First-principles data

| Formula | Space group | Case | Method | Remark | Mean electron mass [electron masses] | measured |
|---|---|---|---|---|---|---|
| trigonal CaSn$_2$Te$_3$ | P-3m1, No. 164 | -1% biaxial strain in the (0001) plane | DFT (PBEsol) | - | 0.15 | - |
| orthorhombic tridymite (SiO$_2$) | C222$_1$, No. 20 | -2% uniaxial strain along [100] | DFT (r2SCAN) | - | 0.55 | SiO2 (amorphous): electron mass = 0.5 m_e (film, tunnelling effective mass, thermally grown thin oxide, Fowler-Nordheim tunnelling) |
| tetragonal SrCuSBr | P4/nmm, No. 129 | - | DFT (r2SCAN) | - | 0.36 | - |
| tetragonal Cs$_2$ScI$_5$ | P4/mmm, No. 123 | +1.5% uniaxial strain along [001] | LAK | doubtful | 2.85 | - |
| monoclinic C$_5$H$_5$Cl$_3$Ti | P2$_1$/m, No. 11 | - | r2SCAN+D3(BJ) | doubtful | 4.32 | - |
| InGaS2 | P3m1 | on the lattice of InGaSe2 | r2SCAN+D3(BJ) | - | 0.21 | - |
| SbAlO3 | Cm | - | OFR2 | - | 0.41 | - |
| monoclinic C$_5$H$_8$Te$_3$ | C2/c, No. 15 | at 2 GPa | r2SCAN+rVV10 | - | 0.62 | - |
| hexagonal WTe$_2$ | P-6m2, No. 187 | - | DFT (r2SCAN) | doubtful | 0.45 | - |
| orthorhombic Tl$_2$Al$_3$P$_3$S$_3$ | Pmm2, No. 25 | - | N12 | - | 0.25 | - |
| PbMg2S3 | P3m1 | - | DFT (r2SCAN) | - | 0.74 | - |
| cubic SrSnO3 | Pm-3m | +3% biaxial strain in the (111) plane | hybrid DFT (HSE06) | - | 0.21 | - |
| tetragonal Ag$_3$AsS$_4$ | I-42m, No. 121 | - | DFT (r2SCAN) | - | 0.15 | - |
| monoclinic Na$_2$ZnSnSSe$_3$ | Cm, No. 8 | - | DFT (PBEsol) | doubtful: the gap is so narrow that the bands may be inverted | 0.16 | - |
| orthorhombic SrCaPd$_2$O$_6$ | Amm2, No. 38 | -1.6% uniaxial strain along [010] | TASK | doubtful | 1.53 | - |
| Zn2SiO4-V | Imma | -1.2% biaxial strain in the (100) plane | DFT (PBEsol) | - | 0.31 | - |
| KAuCl4 | C2/c | - | DFT (PBEsol) | doubtful | 3.81 | - |
| C4H4FN3O | P21/c | - | DFT (LDA) | - | 3.28 | - |
| CAl4Cl6O | R3m | at 1 GPa | r2SCAN+D3(BJ)-ATM | doubtful | 1.41 | - |
| LiNbO3-type MgTiO3 | R3c | +2% biaxial strain in the (0001) plane | DFT (r2SCAN) | doubtful | 2.00 | - |
| monoclinic BaNa$_2$GeSSe$_3$ | Cm, No. 8 | - | DFT (r2SCAN) | - | 0.50 | - |
| tetragonal CO$_2$ | P4$_2$/mnm, No. 136 | at 4 GPa | rVV10 | doubtful: two programs disagree under rVV10 | 0.97 | - |
| hexagonal WS$_2$ | P-6m2, No. 187 | - | rev-vdW-DF2 | - | 0.56 | - |
| rhombohedral BaAl$_2$TiO$_6$ | R32, No. 155 | - | WC | - | 0.98 | - |
| tetragonal Ac$_2$HfN$_2$Te$_2$ | I4/mmm, No. 139 | - | DFT (r2SCAN) | doubtful | 0.33 | - |
| monoclinic Mg$_3$ZnSeS$_2$Te | C2, No. 5 | - | MS-PBEl | - | 0.25 | - |
| orthorhombic AuS$_2$Cl | C222$_1$, No. 20 | - | SCAN+rVV10 | - | 0.86 | - |
| KLaSn2O6 | I-42m | -2% biaxial strain in the (001) plane | DFT (r2SCAN) | - | 0.34 | - |
| C7H5Br2NO2 | P-1 | - | r2SCAN+D3(BJ)-ATM | doubtful | 5.72 | - |
| rhombohedral COS | R3m, No. 160 | +2% biaxial strain in the (10-10) plane | r2SCAN+rVV10 | - | 1.62 | - |
| HgGa2Te2Se2 | P1 | - | rSCAN | - | 0.13 | - |
| Na2Ta2Se3S | P3m1 | -1% biaxial strain in the (0001) plane | GLLB-SC | - | 0.52 | - |